r²SCAN+rVV10, fully quasi-harmonic gives NaCl-type SnAs a r2SCAN full-QHA average linear CTE at 300 K of 19.3 ×10⁻⁶ K⁻¹.